First-principles data

crystal  symmetry  case  theory  result  measured
potassium titanium nickel hydride K₂TiNiH₆  P3̄m1  no spin  r2SCAN+rVV10  crystal density 2.30 g cm⁻³; cohesive energy (E_coh) 2.71 eV atom⁻¹; Fermi-level density of states 0.48 per eV per atom  -
δ2-molybdenum mononitride  -  -  r2SCAN  crystal density 9.12 g cm⁻³; energy above the lowest-energy combination of other phases 62 meV per atom; Fermi-level density of states 0.46 per eV per atom  MoN (hexagonal): density 9.18 g/cm³ (theoretical (full) density)